crystal & symmetry & case & method & remark & result \\
\hline
ordered Sn$_{0.5}$Ge$_{0.25}$Si$_{0.25}$ (1 1 0) surface & I$\bar{4}$2d & 8.6-Å-thick slab passivated with hydrogen & HISS & - & computed band gap 1.82 eV \\
Cs2AuBi & Cmcm & - & r²SCAN & - & lattice constant a 11.91 Å; lattice constant b 8.031 Å; lattice constant c 7.460 Å \\
Ag$_{5}$Al$_{3}$ & C2/m & - & r²SCAN & - & density of states within about 0.2 eV of the Fermi level 0.240 states/eV per atom \\
AgAu3Sn & C2/c & - & PBEsol & - & lowest optical phonon at the zone centre (negative if imaginary) 42.66 cm⁻¹ \\
Sc$_{3}$Cd$_{2}$InO$_{8}$ & Cm & neutral O monovacancy (VO) (site 8 of 8), relative to the pure elements, supercell of 28 atoms & SevenNet-l3i5 (machine-learned potential) & - & defect formation energy 2.81 eV \\
SrBeSbH (11$\bar{2}$0) surface & P3m1 & 12.6 Å thin film & PBEsol & - & surface energy 0.85 J/m2 \\
ordered In$_{0.75}$Al$_{0.25}$Sb & I$\bar{4}$2m & Hg atom occupying an In lattice site (HgIn) (site 2 of 2), 1/12 substitution & PET-MAD-S 1.6+D3(BJ) (machine-learned potential) & - & substitution energy 0.83 eV \\
rock-salt magnesium telluride & - & - & r²SCAN & - & median energy of the optical transitions 4.891 eV \\
Ge3Se4 & C2/m & - & MGGAC & - & computed band gap 0.00 eV \\
TaTe2Br2 & C2/m & Sb substituting for Te (4-fold site), 1 in 16 & r²SCAN+rVV10 & - & substitution energy 0.56 eV \\
Au$_{8}$Zn$_{2}$Sn & C2/m & - & r²SCAN+SOC & doubtful: it includes the strain energy of another functional's geometry & energy of formation -0.10 eV/atom \\
Ta$_{2}$CoAl$_{3}$ & R$\bar{3}$m & neutral Al-on-Ta antisite defect (AlTa), 24-atom host supercell & HISS+SOC & doubtful: the run may have ended in a false, metastable or unconverged electronic or spin state & density of states within about 0.4 eV of the Fermi level 0.332 states/eV per atom \\
ordered Sr$_{1.5}$Ca$_{0.5}$YO$_{3}$ & Cm & - & PBEsol & - & volume 14.9 Å³/atom \\
CoS2Cl2 & C2/m & - & r²SCAN & - & shortest distance between two atoms 2.035 Å \\
MgMn$_{2}$Cl$_{6}$ & C2/m & neutral Cl monovacancy (VCl) (next to 1 Mg and 2 Mn), 36-atom host supercell & r²SCAN+rVV10 & not the ground state & net spin moment of the cell 39 μB; largest spin moment on one atom 4.506 μB \\
MgAgCu2 & I-4m2 & neutral Cu-on-Ag antisite, 32-atom cell, from the pure elements & r²SCAN & - & defect formation energy 0.02 eV \\